Simulation summary

Compound, Space group, System, Functional, Result
FeIrPt6, "I4/mmm, No. 139", -, GGA-PBEsol, lowest zone-center optical phonon frequency (negative if imaginary) 85.08 cm-1
RhPtPdSn, "Pmmm, No. 47", "neutral Pd antisite on the Pt site, calculated in a cell of 32 atoms", r2SCAN+SOC, mean density of states in a window of roughly ±0.4 eV centred on E_F 0.752 states/eV per atom